First-principles data

With r2SCAN+D3(BJ), we obtain for trigonal potassium hexachloroniobate(IV) (K2NbCl6) (No. 164) an a of 6.855 Å and a c-axis lattice parameter of 5.687 Å.